Calculated properties

Formula & System & Method & Remark & Log10 of the equilibrium fractional coverage by the intact molecule, ignoring reactions (250 °C) \\
\hline
amorphous SiO2 with 4.1 OH per nm², carrying the product of O-H* + Ru(dmpd)2 → O-Ru(dmpd)* + Hdmpd & H2 adsorbed, 1.45 nm² cell, gas at 10 Pa & transition-state theory on HSE06-D3(BJ)//r2SCAN+rVV10 & not checked against measurements; one patch of a glass that a learned potential made; the precursor's own reaction is doubtful; the slab has a lower form & -5.7 \\